Q: What does DFT (r2SCAN) give for Al-terminated CsCl-type NiAl(111) with 15.6 O atoms per nm², deposited at random and annealed (mean of 2 samples, 128 Å² surface cell)?
A: The mean Al-O bond length between added atoms and substrate is 1.79 Å and the mean Ni-O bond length between added atoms and substrate is 2.03 Å.